Within PBE, monoclinic Al2 As1 In6 N7 (space group Cm, monoclinic) (shear strain of +3.38% between the [001] and [010] directions) is found to have an average DOS within approximately ±0.4 eV of the Fermi level of 0.059 states/eV per atom, a strain energy of 2.483 meV/atom and a shearing stress of 1.479 GPa. orthorhombic Ag3 Al4 Cu3 La2 (space group Amm2, orthorhombic) was studied in LAK, where its average DOS within approximately ±0.4 eV of the Fermi level equals 0.411 states/eV per atom. Au2Ag3In5Sn2 (space group Cm) was studied in revPBE, where its average DOS within approximately ±0.4 eV of the Fermi level equals 0.363 states/eV per atom. Within PBE, CrTeO6 (space group Pmn21) is found to have an average DOS within approximately ±0.4 eV of the Fermi level of 0.329 states/eV per atom.